{"compound": "MnAs3O9", "space_group": "C2221", "method": "r2SCAN+U", "E_form [eV per atom]": -1.37}
{"compound": "C10H12Cl2N4O2Zn", "space_group": "P-1", "method": "r2SCAN+rVV10", "minimum Zn–Cl interatomic distance [angstrom]": 2.21}
{"compound": "LiCr2(PO4)3", "space_group": "Cc", "method": "r2SCAN+U", "width of the fully spin-polarized energy window below the VBM [eV]": 0.40, "onset of opposite-spin states above the bottom of the conduction band [eV]": 2.20}
{"compound": "NiSbO2", "space_group": "C2221", "method": "r2SCAN+U", "Ni-projected spin moment magnitude from a calculation with spin-orbit coupling [Bohr magnetons]": 1.04}
{"compound": "PdFeTa2", "space_group": "P4/mmm", "method": "r2SCAN", "worst-axis resistivity scaling figure of merit ρ_0 × λ [×10⁻¹⁶ Ω m²]": 16.2, "spin polarization of the current [%]": 27}
{"compound": "CdRa2B6O12", "space_group": "R-3", "method": "r2SCAN", "electron band mass [m₀]": 0.50}
{"compound": "Ca5Si2N6", "space_group": "C2/m", "method": "r2SCAN", "band-gap shift per unit pressure [meV/GPa]": 6.4, "theoretical ∂E_g/∂(ln V) [eV]": -0.66, "theoretical dE_g^dir/d ln V [eV]": -0.29, "hydrostatic bulk modulus [GPa]": 103}
{"compound": "PtBiTe", "space_group": "Pmn21", "method": "r2SCAN+rVV10", "Fermi-level density of states g(E_F) in the presence of SOC [per eV per atom]": 0.54}